{"compound": "the reactant complex of the gas-phase protolysis ZrCl4 + CH3SH → Zr(CH3S)Cl3 + HCl", "system": "singlet", "method": "ωB97X-D3(BJ)", "Zr-Cl distance (bond that the reaction breaks) [Å]": 2.34, "Zr-Cl Mayer bond order (bond that the reaction breaks)": 1.05, "H-S distance (bond that the reaction breaks) [Å]": 1.34, "H-S Mayer bond order (bond that the reaction breaks)": 0.94, "Zr-S distance (bond that the reaction forms) [Å]": 2.78, "Zr-S Mayer bond order (bond that the reaction forms)": 0.44}